{"formula": "BaCd2(PO4)2", "sg": "R-3", "xc": "AFQMC on cohesion (against r2SCAN)", "auxiliary-field quantum Monte Carlo correction to the cohesive energy [eV atom⁻¹]": -0.04}
{"formula": "CsCaN3O6", "sg": "R3, rhombohedral", "xc": "AFQMC on cohesion (against r2SCAN)", "auxiliary-field quantum Monte Carlo correction to the cohesive energy [eV atom⁻¹]": -0.08}
{"formula": "caesium hexafluoroarsenate", "sg": "R-3, rhombohedral", "xc": "AFQMC on cohesion (against r2SCAN)", "auxiliary-field quantum Monte Carlo correction to the cohesive energy [eV atom⁻¹]": -0.01}
{"formula": "dolomite-type barium titanium borate", "xc": "AFQMC on cohesion (against r2SCAN)", "auxiliary-field quantum Monte Carlo correction to the cohesive energy [eV atom⁻¹]": -0.13}
{"formula": "indium(II) sulfide", "sg": "Pnnm, orthorhombic", "xc": "AFQMC on cohesion (against r2SCAN)", "auxiliary-field quantum Monte Carlo correction to the cohesive energy [eV atom⁻¹]": 0.12}
{"formula": "SrCa4O5", "sg": "C2/m", "xc": "AFQMC on cohesion (against r2SCAN)", "auxiliary-field quantum Monte Carlo correction to the cohesive energy [eV atom⁻¹]": -0.16}
{"formula": "SrSiN2", "sg": "Cmce", "xc": "AFQMC on cohesion (against r2SCAN)", "auxiliary-field quantum Monte Carlo correction to the cohesive energy [eV atom⁻¹]": 0.00}
{"formula": "double perovskite YBa2SbO6", "xc": "AFQMC on cohesion (against r2SCAN)", "auxiliary-field quantum Monte Carlo correction to the cohesive energy [eV atom⁻¹]": 0.02}
{"formula": "SnLi2GeS4", "sg": "I-42m, tetragonal", "xc": "AFQMC on cohesion (against r2SCAN)", "auxiliary-field quantum Monte Carlo correction to the cohesive energy [eV atom⁻¹]": 0.14}
{"formula": "RbSeS4", "sg": "P-1, triclinic", "xc": "AFQMC on cohesion (against r2SCAN+rVV10)", "auxiliary-field quantum Monte Carlo correction to the cohesive energy [eV atom⁻¹]": -0.10}
{"formula": "SbSiTe3", "sg": "R-3, rhombohedral", "xc": "AFQMC on cohesion (against r2SCAN)", "auxiliary-field quantum Monte Carlo correction to the cohesive energy [eV atom⁻¹]": 0.12}
{"formula": "ordered SnTe0.25Se0.75", "sg": "Pm, monoclinic", "xc": "AFQMC on cohesion (against r2SCAN+rVV10)", "auxiliary-field quantum Monte Carlo correction to the cohesive energy [eV atom⁻¹]": -0.05}
{"formula": "Rb2CaCl4", "sg": "I4/mmm", "xc": "AFQMC on cohesion (against r2SCAN+rVV10)", "auxiliary-field quantum Monte Carlo correction to the cohesive energy [eV atom⁻¹]": -0.09}
{"formula": "MgLiCsS2", "sg": "I-4m2, tetragonal", "xc": "AFQMC on cohesion (against r2SCAN)", "auxiliary-field quantum Monte Carlo correction to the cohesive energy [eV atom⁻¹]": 0.06}
{"formula": "RaBrCl", "sg": "Pnma, orthorhombic", "xc": "AFQMC on cohesion (against r2SCAN+rVV10)", "auxiliary-field quantum Monte Carlo correction to the cohesive energy [eV atom⁻¹]": -0.07}
{"formula": "TlCs3F6", "sg": "I4/mmm, tetragonal", "xc": "AFQMC on cohesion (against r2SCAN)", "auxiliary-field quantum Monte Carlo correction to the cohesive energy [eV atom⁻¹]": -0.01}